{"compound": "trigonal NiAgPd₂In₂", "space_group": "P3m1", "system": "+2% biaxial strain in the (11-20) plane", "method": "HSE", "volume per atom [Å^3/atom]": 16.6}